Calculated properties

HSE06 run on Y₂C₃N₆ (space group No. 12) finished: theoretical widest gap near the Fermi level = 3.606 eV, theoretical gap between filled and empty levels = 3.606 eV
HSE03 run on Cu3Sc3SiSe8 (space group P-4) finished: theoretical band gap = 2.04 eV
HSE06 run on Zn5Cd3S2Se4Te2 (space group Cm) finished: density = 5.221 g/cm³, mean distance to the nearest neighbour = 2.483 Å, lattice constant a = 14.49 Å, lattice constant b = 8.343 Å, lattice constant c = 8.341 Å, β of the conventional cell = 124.9 °
PBEsol run on B1 AmP(110), 6.0 Å film finished: magnetic moment = 3.03 μB per atom
HSE06 run on TaCo₆Ge₆(10-11) (space group No. 191), 7.5 Å film finished: work function = 4.95 eV
r2SCAN run on Y2Pd6B (space group R-3m), (0001) surface, 18.5 Å film finished: work function = 4.28 eV
PBEsol run on Ga7P6As (space group R3m) finished: theoretical widest gap near the Fermi level = 1.232 eV, theoretical gap between filled and empty levels = 1.232 eV
SevenNet-l3i5 (machine-learned potential) run on Li₃AlGa₂O₆ (space group No. 8), neutral vacancy on the O sublattice (V_{O}) (site 2 of 4), 36-atom cell, from the pure elements finished: formation energy = 2.74 eV
r2SCAN run on BaPt₂CuGa₄(10-10) (space group No. 166), 3.7 Å film finished: surface energy = 0.99 J/m²
HSEsol run on Ir6Al2B, (111) film, about 9 Å thick (on the ordered crystal's own axes) finished: density of states within about 0.2 eV of the Fermi level = 0.574 states/eV per atom
HSE06 run on ZrTi₂Nb₆(010) (space group No. 12), 9.2 Å film finished: theoretical band gap = 0.00 eV
r2SCAN run on CsScMnBr₆(11-20) (space group No. 149), 10.2 Å film finished: surface energy = 0.18 J/m²
HSE06+D3(BJ) run on ThOHCl (space group No. 166), two-dimensional structure, 3 layers finished: electron affinity = 3.29 eV
r2SCAN run on BaSrAg₂Au₂Sn₂Se₈ (space group No. 3) finished: formation energy = -0.82 eV per atom
PBEsol run on MnCo2Sn3 (space group Cmmm) finished: magnetic moment = 0.52 μB per atom
PBEsol run on VWIr₂ (space group No. 123), neutral Ir on the vanadium site (Ir_{V}), 32-atom cell finished: density of states within about 0.4 eV of the Fermi level = 0.722 states/eV per atom
N12 run on MgScZrIr (space group No. 216), Ti replacing Sc (Ti_{Sc}), 25% Ti finished: theoretical gap between filled and empty levels = 0.000 eV
PBEsol run on HfNbSn (space group No. 139) finished: lowest optical phonon at the zone centre (negative if imaginary) = 66.91 cm⁻¹
GAM run on In₃Ga₂N₅ (space group No. 8), neutral vacancy on the In sublattice (V_{In}) (site 3 of 3), 30-atom cell, from the pure elements (remark: doubtful: it includes the strain energy of another functional's geometry) finished: formation energy = 4.73 eV
PBEsol run on Ba₂CaS₃ (space group No. 71) finished: lowest optical phonon at the zone centre (negative if imaginary) = 73.50 cm⁻¹, mean electronic relative permittivity = 5.117, long-wavelength refractive index (mean over directions) = 2.262
PBEsol run on KAsS3 (space group P21), neutral S-on-As antisite, 30-atom cell finished: net spin moment of the cell = 1 μB, largest spin moment on one atom = 0.213 μB
HSE06 run on AuCu₄(010) (space group No. 71), 3.5 Å film finished: theoretical band gap = 0.00 eV
PET-OMAD-S (machine-learned potential) run on Sc8Si3Te4Se (space group R-3m), neutral Sc vacancy (next to 1 Se, 2 Si and 3 Te), 32-atom cell, from the pure elements finished: formation energy = 3.33 eV
DD-PBE0 run on cinnabar-type HgSe (space group P3221), Te substituting for Se, 1 in 12 finished: theoretical widest gap near the Fermi level = 1.286 eV, theoretical gap between filled and empty levels = 1.286 eV; vs experimental value: undoped HgSe (F-43m): band gap 0.0 eV (zero-gap material)